Crystal; Case; Method; Remark; Result
non-crystalline InGaZnO4; "Zn atom (neighbours O at 1.90, 1.91 and 2.03 Å; H at 1.80 Å; nearest metal Ga at 3.07 Å; 1.8 Å from the defect) at an O vacancy holding one H (charge +1; as H on metal; the missing O was bonded to 1 In, 1 Ga and 1 Zn; nearest metals Zn at 1.9 Å, Ga at 2.0 Å, In at 2.2 Å, Ga at 2.6 Å and Ga at 2.9 Å)"; DFT-r2SCAN; "not checked against measurements; a learned potential made the glass; without the cell's charged background, about 0.2 eV higher per unit of positive charge; with the core hole its sign may differ"; "initial-state Zn 1s binding-energy shift (relative to its element's mean in the defect-free film) 0.56 eV; initial-state Zn 1s binding-energy shift (relative to the same atom without the defect) 0.81 eV"
a-In-Zn-O (cation ratio In:Zn = 1:5); "Zn atom (bonded to 4 O; 3.03 Å from the defect) at an O vacancy (charge +2; the missing O was bonded to 4 Zn; nearest metals Zn at 1.7 Å, Zn at 2.1 Å, Zn at 2.9 Å, Zn at 2.9 Å and Zn at 3.0 Å)"; DFT-r2SCAN; "not checked against measurements; a learned potential made the glass; without the cell's charged background, about 0.2 eV higher per unit of positive charge; with the core hole its sign may differ"; "initial-state Zn 1s binding-energy shift (relative to its element's mean in the defect-free film) -0.34 eV; initial-state Zn 1s binding-energy shift (relative to the same atom without the defect) -0.01 eV"
a-In-Zn-O (cation ratio In:Zn = 1:1); "Zn atom (bonded to 4 O; 2.62 Å from the defect) (the lower in shift of 2 such) at interstitial H (charge +1; as a hydroxyl; nearest metals Zn at 2.5 Å, Zn at 2.6 Å, Zn at 2.6 Å, Zn at 2.7 Å and Zn at 2.7 Å)"; DFT-r2SCAN; "not checked against measurements; a learned potential made the glass; the structure isn't a minimum in HSE06; includes a lasting rearrangement of the glass; without the cell's charged background, about 0.2 eV higher per unit of positive charge; with the core hole its sign may differ"; "initial-state Zn 1s binding-energy shift (relative to its element's mean in the defect-free film) -0.24 eV; initial-state Zn 1s binding-energy shift (relative to the same atom without the defect) -0.09 eV"
amorphous In-Ga-Zn oxide (In:Ga:Zn = 1:1:4); "Zn atom (neighbours O at 1.94, 1.95, 1.96 and 2.01 Å; nearest metal Zn at 2.95 Å), defect-free, quenched sample 2"; DFT-r2SCAN; "not checked against measurements; a learned potential made the glass"; initial-state Zn 1s binding-energy shift (relative to its element's mean in the defect-free film) -0.08 eV
amorphous phase of In-Ga-Zn-O with 5:1:6 cation stoichiometry; "Zn atom (bonded to 3 O; to 4 O without the defect; 1.84 Å from the defect) at an O vacancy (charge 0; the missing O was bonded to 3 In and 1 Zn; nearest metals In at 1.5 Å, Zn at 1.8 Å, In at 2.3 Å, In at 2.9 Å and Zn at 3.3 Å)"; DFT-r2SCAN; "not checked against measurements; a learned potential made the glass; with the core hole its sign may differ"; "initial-state Zn 1s binding-energy shift (relative to its element's mean in the defect-free film) 0.83 eV; initial-state Zn 1s binding-energy shift (relative to the same atom without the defect) 0.82 eV"
a-In-Zn-O (cation ratio In:Zn = 1:3); "Zn atom (bonded to 4 O; 2.99 Å from the defect) at an O vacancy (charge 0; the missing O was bonded to 2 In and 2 Zn; nearest metals Zn at 1.5 Å, In at 1.9 Å, In at 2.4 Å, Zn at 2.6 Å and Zn at 3.0 Å)"; DFT-r2SCAN; "not checked against measurements; a learned potential made the glass; it may ionize in a larger cell; includes a lasting rearrangement of the glass; with the core hole its sign may differ"; "initial-state Zn 1s binding-energy shift (relative to its element's mean in the defect-free film) 0.69 eV; initial-state Zn 1s binding-energy shift (relative to the same atom without the defect) 0.00 eV"
amorphous phase of In-Ga-Zn-O with 4:2:3 cation stoichiometry; "Zn atom (bonded to 4 O; 2.98 Å from the defect) at interstitial H (charge -1; as H on metal; nearest metals In at 1.8 Å, Zn at 2.3 Å, In at 2.8 Å, Zn at 3.0 Å and Zn at 3.1 Å)"; DFT-r2SCAN; "not checked against measurements; a learned potential made the glass; usually not the lowest form at this charge; without the cell's charged background, about 0.2 eV higher per unit of positive charge; with the core hole its sign may differ"; "initial-state Zn 1s binding-energy shift (relative to its element's mean in the defect-free film) 0.42 eV; initial-state Zn 1s binding-energy shift (relative to the same atom without the defect) 0.08 eV"
amorphous phase of In-Ga-Zn-O with 1:1:2 cation stoichiometry; "Zn atom (bonded to 4 O; 3.87 Å from the defect) at an O vacancy (charge +2; the missing O was bonded to 1 In and 3 Zn; nearest metals Zn at 2.0 Å, Zn at 2.0 Å, Zn at 2.3 Å, In at 2.4 Å and In at 3.3 Å)"; DFT-r2SCAN; "not checked against measurements; a learned potential made the glass; includes a lasting rearrangement of the glass; without the cell's charged background, about 0.2 eV higher per unit of positive charge; with the core hole its sign may differ"; "initial-state Zn 1s binding-energy shift (relative to its element's mean in the defect-free film) -0.23 eV; initial-state Zn 1s binding-energy shift (relative to the same atom without the defect) -0.05 eV"
amorphous Ga-Zn oxide (Ga:Zn = 1:2); "Zn atom (bonded to 4 O; 2.53 Å from the defect) at an O vacancy holding two H (charge +2; as one H on metal and a hydroxyl; the missing O was bonded to 2 Ga and 1 Zn; nearest metals Ga at 1.8 Å, Ga at 1.9 Å, Zn at 2.3 Å, Zn at 2.7 Å and Zn at 3.6 Å)"; DFT-r2SCAN; "not checked against measurements; a learned potential made the glass; without the cell's charged background, about 0.2 eV higher per unit of positive charge; with the core hole its sign may differ"; "initial-state Zn 1s binding-energy shift (relative to its element's mean in the defect-free film) 0.10 eV; initial-state Zn 1s binding-energy shift (relative to the same atom without the defect) 0.29 eV"
amorphous phase of In-Ga-Zn-O with 2:1:1 cation stoichiometry; "Zn atom (bonded to 4 O; 3.95 Å from the defect) at an O vacancy holding one H (charge -1; as H on metal; the missing O was bonded to 1 In, 1 Ga and 1 Zn; nearest metals In at 2.2 Å, In at 2.6 Å, Ga at 3.3 Å, Zn at 3.6 Å and Ga at 3.8 Å)"; DFT-r2SCAN; "not checked against measurements; a learned potential made the glass; it may ionize in a larger cell; metals trap two of the electrons, and in HSE06 such forms are almost never as stable as charge +1; includes a lasting rearrangement of the glass; without the cell's charged background, about 0.2 eV higher per unit of positive charge; with the core hole its sign may differ"; "initial-state Zn 1s binding-energy shift (relative to its element's mean in the defect-free film) -0.17 eV; initial-state Zn 1s binding-energy shift (relative to the same atom without the defect) -0.11 eV"
amorphous In-Ga-Zn oxide (In:Ga:Zn = 3:1:2); "Zn atom (neighbours O at 1.94, 2.04, 2.16 and 2.21 Å; H at 1.66 Å; nearest metal Zn at 2.90 Å; 1.66 Å from the defect) at interstitial H (charge -1; as H on metal; nearest metals Zn at 1.7 Å, In at 2.0 Å, Ga at 2.9 Å, Zn at 2.9 Å and Zn at 3.2 Å)"; DFT-r2SCAN; "not checked against measurements; a learned potential made the glass; usually not the lowest form at this charge; without the cell's charged background, about 0.2 eV higher per unit of positive charge; with the core hole its sign may differ"; "initial-state Zn 1s binding-energy shift (relative to its element's mean in the defect-free film) 0.51 eV; initial-state Zn 1s binding-energy shift (relative to the same atom without the defect) 0.58 eV"